AM05 gives Pb2ZrTiO6 [P4mm] a relative energy vs. the I4mm polymorph of -9.36 meV per atom.